Q: What does DFT-r2SCAN give for Ta₂NbAlB₈ (P6/mmm)?
A: The absorption of a small sphere in water (400 to 700 nm) is 15 μm²/μm³ and the absorption of a small sphere in water (700 to 1350 nm) is 4.5 μm²/μm³.

Q: What does DFT-r2SCAN give for CaMg₄ (Immm)?
A: The absorption of a small sphere in water (400 to 700 nm) is 14 μm²/μm³ and the absorption of a small sphere in water (700 to 1350 nm) is 3.0 μm²/μm³.